compound, space group, method, result, experiment
alpha-PbO, P4/nmm, r2SCAN+rVV10, a-axis lattice constant 3.979 Å; c-axis length 5.011 Å; calculated density 9.345 g/cc; mean nearest-neighbour (NN) spacing 2.315 Å; average distance d_avg from Pb to the 4 nearest atoms 2.315 Å, "a = 3.976, c = 5.025 Å (tetragonal), density 9280 kg/m³, or 9.28 g/cm³ (litharge, α)"
CaRhO6I, P312, DFT-r2SCAN, a-axis lattice constant 5.178 Å; c-axis length 5.003 Å; calculated density 5.231 g/cc; mean nearest-neighbour (NN) spacing 1.973 Å, -